Within DD-RSH-CAM with spin-orbit coupling, SbS2 (P21) is found to have a calculated band gap of 1.66 eV.
HfTaSe (P4/nmm) (spin-orbit: if heavy) was studied in Eliashberg theory (on r2SCAN's linear response, with PBEsol's spin-orbit correction), where its coherence length without defects in r2SCAN, with any correction for spin-orbit coupling equals 49 nm and its product of λ and the phonons' mean square energy in r2SCAN, with any correction for spin-orbit coupling equals 178 meV².
pyrochlore yttrium digermanate (Fd-3m) (temperature: 300, mass of: Y, mass: 30.0) was studied in Boltzmann equation in the hybrid HSE06, with Y's mass set to 30, where its share of the lattice thermal conductivity that is tunnelling between modes at 300 K by the Boltzmann equation in HSE06, with one element's mass changed equals 9.61 %, its share of the heat-carrying phonons' scattering that is by four-phonon collisions at 300 K by the Boltzmann equation in HSE06, with one element's mass changed equals 5.2 %, its free path beyond which half of the heat is carried at 300 K by the Boltzmann equation in HSE06, with one element's mass changed equals 36.1 nm, its lattice thermal conductivity along a at 300 K by the Boltzmann equation in HSE06, with one element's mass changed equals 7.72 W/(m K), its lattice thermal conductivity along b at 300 K by the Boltzmann equation in HSE06, with one element's mass changed equals 7.72 W/(m K) and its lattice thermal conductivity along c at 300 K by the Boltzmann equation in HSE06, with one element's mass changed equals 7.72 W/(m K).
Within r2SCAN+rVV10, a (102) slab of MgHgZn2S4 (I-42m) is found to have an ionization energy of 6.33 eV.
MgZn2S3 (Cmc21) (gap: G0W0, wavelength: 589, thickness: 500) was studied in r2SCAN+rVV10, where its calculated Kane energy of the transition across the least direct gap equals 11.14 eV.
ScNiP (Pnma) was studied in r2SCAN meta-GGA, where its formation energy equals -1.28 eV/atom.
Cu2Al2TeSe3 (C2) (temperature: 300, mass of: Al, mass: 69.0) was studied in Boltzmann equation in r2SCAN+rVV10, with Al's mass set to 69, where its mean lattice thermal conductivity at 300 K by the Boltzmann equation in r2SCAN, with one element's mass changed equals 6.95 W/(m K), its lattice thermal conductivity in its best direction at 300 K by the Boltzmann equation in r2SCAN, with one element's mass changed equals 7.40 W/(m K), its lattice thermal conductivity in its worst direction at 300 K by the Boltzmann equation in r2SCAN, with one element's mass changed equals 6.50 W/(m K), its ratio of the best direction's lattice thermal conductivity to the worst's at 300 K by the Boltzmann equation in r2SCAN, with one element's mass changed equals 1.14, its mean lattice thermal conductivity with one isotope of each element at 300 K by the Boltzmann equation in r2SCAN, with one element's mass changed equals 7.01 W/(m K) and its mean width of the phonons, as a share of their frequency, at 300 K by the Boltzmann equation in r2SCAN, with one element's mass changed equals 1.69 %.
Within DFT (PBEsol), HfTaN (P4/nmm) is found to have a bulk modulus of 239 GPa.
Within r2SCAN meta-GGA, Ca2Ni6As5 (I4/mmm) is found to have a volume of 15.5 Å³/atom.
ordered Mg0.5Cd0.5O (R-3m) was studied in r2SCAN meta-GGA, where its volume equals 11.2 Å³/atom.
Within isotropic Eliashberg theory in r2SCAN, Ti4N5 (I4/m) is found to have a superconducting temperature by isotropic Eliashberg theory of 13.4 K.
Within optB86b-vdW, ScAlCO (P63mc) is found to have a density of 3.57 g/cm³ and an energy above competing phases of -32 meV/atom.
NaZn3V4O12 (R-3) (gap: own, wavelength: 365, period: 100, width: 30, height: 150) was studied in r2SCAN+U, with independent particles, where its film's refractive index n at 365 nm equals 2.64 and its film's extinction coefficient k at 365 nm equals 1.54.
Within r2SCAN meta-GGA, a (01-18) slab of Sc4ZnAl3 (R-3m) is found to have a surface energy of 1.43 J/m2.
CeTeO5 (C2/c) was studied in AMSET (on r2SCAN's bands), where its mobility of electrons in the photodiode equals 0.6 cm²/(V s) and its mobility of holes in the photodiode equals 8.7 cm²/(V s).
Within r2SCAN, for the best-conducting or the mean polarisation, A15 Nb3Si (remark: above a zero of ε1 at 1.03 eV that is too damped to count) is found to have an energy of the lowest plasmon for the best-conducting or the mean polarisation of 19.97 eV.
Within r2SCAN, with independent particles, YPt4 (Imma) is found to have a film's extinction coefficient k at 193 nm of 2.08 and a film's refractive index n at 193 nm of 1.58.
The (301) surface of Hf2TiO6 (C2/c) was studied in r2SCAN meta-GGA, where its surface energy equals 1.28 J/m2.
Ti6O (P-31c) was studied in r2SCAN meta-GGA, where its resistivity at 300 K of a square wire 8 nm wide in r2SCAN, with any correction for spin-orbit coupling equals 118.5 μΩ cm, its Drude lifetime of the electrons at 300 K in r2SCAN, with any correction for spin-orbit coupling equals 10.9 fs, its phonon-limited resistivity at 77 K by Ziman's formula in r2SCAN, with any correction for spin-orbit coupling equals 12.99 μΩ cm, its plasma energy in r2SCAN, with any correction for spin-orbit coupling equals 2.17 eV, its rise of the phonon-limited resistivity with temperature at 300 K equals 0.375 % per K and its ratio of the highest to the lowest resistivity by direction in r2SCAN, with any correction for spin-orbit coupling equals 1.12.
Within strained cells' stresses (r2SCAN), Ag2ZnSiTe3S (Cm) is found to have a longitudinal modulus, as AMSET was given it of 72 GPa.
Within phonons alone in r2SCAN, at 300 K, NiPdTe (Pnma) is found to have a mean free path of electrons at 300 K in r2SCAN of 6.6 nm.
Within r2SCANh, zinc-blende cadmium(II) sulfide (F-43m) is found to have an electronic permittivity of 5.21, a lowest optical vibration at Γ of 230 cm⁻¹ and a highest vibration at Γ, with the longitudinal shift of 298 cm⁻¹. As measured, it has an electronic permittivity of 5.27 (zincblende).
Within AMSET without the carriers' screening of phonons (r2SCAN's bands fitted to HSE06's, with spin-orbit coupling), 3R-molybdenum(IV) telluride (temperature: 900, bands: hse06, carriers: holes, doping: 19) is found to have a mobility of holes at 900 K by AMSET of 32 cm²/(V s), a mobility of holes at 900 K by AMSET along the second-best axis of 46 cm²/(V s), a share of polar phonons in the pure crystal's scattering of holes at 900 K of 65 %, a rate at which polar phonons scatter holes in the pure crystal at 900 K of 28.0 per ps, a mobility with 10¹⁹ holes per cm³ at 900 K by AMSET of 25 cm²/(V s) and a conductivity with 10¹⁹ holes per cm³ at 900 K by AMSET of 40 S/cm.
Within r2SCAN meta-GGA, Ce3IrI3 (I4132) is found to have a largest atomic moment of 1.26 μB, a magnetisation of 0.12 T and a lead of parallel spins over the best other order of -16 meV per magnetic atom.